DFT results

Ti3Al in P63/mmc, randomly placed Al vacancies, 6.2 per 100 lattice sites, or 25% of the Al sites / PBEsol (remark: the lattice partly rebuilt itself on relaxing; a cell changed shape, which a film might not allow; not fully relaxed) / minimum Al–Al nearest-neighbor distance: 3.27 Å / smallest separation between any aluminum atom and its nearest titanium neighbour: 2.60 Å / minimum Ti–Ti nearest-neighbor distance: 2.38 Å
NiSi2 in Fm-3m, cubic, aluminum atoms randomly occupying silicon lattice sites, concentration 4% on the silicon sublattice, 2.9 per 100 sites overall / PBEsol / minimum Al–Al nearest-neighbor distance: 2.70 Å / smallest separation between any aluminum atom and its nearest nickel neighbour: 2.38 Å / smallest separation between any aluminum atom and its nearest silicon neighbour: 2.65 Å / minimum Ni–Ni nearest-neighbor distance: 3.70 Å / smallest separation between any nickel atom and its nearest silicon neighbour: 2.29 Å / minimum Si–Si nearest-neighbor distance: 2.65 Å